crystal	case	theory	remark	result
As substituting for Si at the coincidence interface of B20 CoSi(001) with O-terminated α-quartz SiO2(0001)	one solute atom per 1.54 nm², matched at 8:7 surface cells, rotated by 0°, SiO2 strained by 2.9% and 1.8%	RPBE	not checked against measurements; an idealized interface, with no sites tried inside the SiO2; the partner has distorted; the host has moments that may be an artifact; the interface was relaxed in a higher electronic state	segregation energy from a substitutional site in bulk CoSi (negative if bound) (most stable site) -1.00 eV
silicon on Co sites in the B20 CoSi(001) / Ti-terminated TiN(111) coincidence interface	substituting on the most open Co site, one antisite atom per 1.15 nm², matched at 6:15 surface cells, rotated by 0°, TiN strained by 1.5% and -2.4%	r2SCAN	not checked against measurements; an idealized interface, with no sites tried inside the TiN; the host has moments that may be an artifact; the interface was relaxed in a higher electronic state	segregation energy from a substitutional site in bulk CoSi (negative if bound) -1.99 eV
Si substituting for Co at the coincidence interface of B20 CoSi(001) with bcc Ta(110)	substituting on the most open Co site, one antisite atom per 1.15 nm², matched at 6:15 surface cells, rotated by 1°, Ta strained by 2.7% and -3.2%	r2SCAN	not checked against measurements; an idealized interface, with no sites tried inside the Ta; the host has moments that may be an artifact; the interface was relaxed in a higher electronic state	segregation energy from a substitutional site in bulk CoSi (negative if bound) -1.80 eV
Si substituting for Co at the coincidence interface of B20 CoSi(001) with Ta-terminated WC-type TaN(0001)	substituting on the most compressed Co site, one antisite atom per 1.54 nm², matched at 8:21 surface cells, rotated by 0°, TaN strained by -0.5% and -1.5%	r2SCAN	not checked against measurements; an idealized interface, with no sites tried inside the TaN; the host has moments that may be an artifact; the interface was relaxed in a higher electronic state	segregation energy from a substitutional site in bulk CoSi (negative if bound) -0.60 eV
Si substituting for Co at the coincidence interface of B20 CoSi(001) with Ru(0001)	one antisite atom per 0.96 nm², matched at 5:15 surface cells, rotated by 11.6°, Ru strained by 2.5% and -1.4%	RPBE	not checked against measurements; an idealized interface, with no sites tried inside the Ru; the interface was relaxed in a higher electronic state	segregation energy from a substitutional site in bulk CoSi (negative if bound) (most stable site) -2.66 eV